Computed values

Q: What does r2SCAN meta-GGA give for the Sc-Ti-Ga compound ScTiGa6 (P4/mmm)?
A: The CIELAB lightness L* is 83, the colour parameter a* is -3, the b* coordinate in CIELAB colour space is 2 and the CIELAB chroma is 4.

Task: estimate the r2SCAN meta-GGA result for the Fe-Zn compound FeZn2 (Cmcm).
Answer: CIELAB lightness L* 79, colour parameter a* 1, b* coordinate in CIELAB colour space 4 and CIELAB chroma 4